Simulation summary

crystal & symmetry & system & method & surface formation energy [J m-2] \\
\hline
BaCuO2 & Cmcm & (131) surface & r²SCAN+U+rVV10 & 0.96 \\